- BeCd6Te7 [R3], on the lattice of BeHg6Te7: PET-OMAD-S (machine-learned potential) compression modulus 41 GPa